[HSE06] Sn_Ga-F complex near the a-HfO₂/a-InGaZnO₄ interface, 1.1 Å into the a-InGaZnO₄ from interface 1 (remark: one site in one model; a lower state of another sort isn't counted; includes a wider rearrangement of the stack; not checked against measurements): energy to release F to an interstitial site 5.0 Å into amorphous InGaZnO₄, Fermi level at the CBM of amorphous InGaZnO₄ = 0.31 eV